Simulation summary

* BIr4Ni2Ti2 (I4/mmm): MACE-MPA-0 (machine-learned potential) volume 13.2 A^3/atom
* rhombohedral AlLaO3, strained +3% in shear between [0001] and [11-20]: r2SCAN meta-GGA strong-absorption onset (α = 10 μm⁻¹) 5.366 eV, optical reflectivity at a wavelength of 589 nm 12.79 %, refractive index at 589 nm 2.114, optical constant k at λ = 589 nm 0.000, refractive index at 193 nm 2.418, optical constant k at λ = 193 nm 0.934 [observed: unstrained AlLaO3 (R-3c): refractive index 2 (single crystal, at 611 nm)]
* C10H18 (P2_1/c), P = 1 GPa: r2SCAN+rVV10 calculated energy gap 6.57 eV
* Mn5Zn (Cmmm): r2SCAN meta-GGA (remark: doubtful) net spin moment 0.42 μ_B/atom
* FeHf3Ir2 (P4/mmm): PET-OMat-S (machine-learned potential) lowest q = 0 optical phonon frequency ν_opt (minus sign if imaginary) 60.39 1/cm
* HgPb4Te5 (I4/mmm): r2SCAN meta-GGA heat of formation -0.39 eV per atom
* CoO3Sn (R-3), [0001] axis strained by -3%, remaining dimensions unchanged: HSE06 hybrid DFT mean nearest-neighbor separation 2.023 Å, shortest Co nearest-neighbour distance 2.040 Å, longest Co–X distance (X = first-shell neighbor) 2.209 Å
* SrNbF6 (Fm-3m): DFT-LDA volume 20.1 A^3/atom